Simulation summary

Zn2FeGaTi2(PO4)6 in #146 / r²SCAN+U (remark: the magnetic order is undecided) / largest atomic moment 4.01 μB / magnetisation 0.14 T / lead of parallel spins over the best other order 0.0 meV per magnetic atom